Computed values

potassium tin antimonide (KSnSb) (P63mc, hexagonal) / r²SCAN+rVV10 / E_form: -0.40 eV/atom